{"compound": "monoclinic CsHSO4(100) surface", "system": "top layer O, then H, from the bulk band edges", "method": "r2SCAN", "EA [eV]": 1.11}